Simulation summary

## Zn3Cu4 (space group R-3, no. 148), cadmium replacing zinc (CdZn), 1 in 12
r2SCAN meta-GGA results
substitution energy: 0.53 eV

## Pd12Ca (space group P6/mmm, no. 191), cobalt replacing palladium (CoPd) (10-fold site), 1 in 36
GGA-PBEsol results
substitution energy: 0.12 eV

## CsCl-type AlIr, germanium replacing iridium (GeIr), 1 in 16
AM05 results
remark: doubtful: it includes the strain energy of another functional's geometry
substitution energy: 3.13 eV

## GaNi2O4 (space group I41/amd, no. 141), platinum replacing nickel (PtNi), 1 in 8
r2SCAN+rVV10 results
remark: doubtful: it includes the strain energy of another functional's geometry
substitution energy: 1.20 eV